Calculated properties

Calculations on the product-side complex in the gas-phase protolytic ligand exchange NiClI + HI → NiI2 + HCl (triplet) with PW6B95-D3(BJ)//ωB97X-D3(BJ) (remark: not checked against measurements) yield an enthalpy at 298 K relative to the separated reactants of -51.5 kJ/mol.

With G0W0@ωB97X-D3(BJ)//ωB97X-D3(BJ), we obtain for gaseous CoClBr2 (name: dibromochlorocobalt) (remark: not checked against measurements) a binding energy of occupied level 13 (counted from the highest, with levels of like energy grouped) of 12.7 eV, a binding energy of occupied level 14 (counted from the highest, with levels of like energy grouped) of 12.8 eV, a binding energy of occupied level 15 (counted from the highest, with levels of like energy grouped) of 12.8 eV, a binding energy of occupied level 16 (counted from the highest, with levels of like energy grouped) of 13.0 eV, a binding energy of occupied level 17 (counted from the highest, with levels of like energy grouped) of 13.7 eV and a binding energy of occupied level 18 (counted from the highest, with levels of like energy grouped) of 13.9 eV.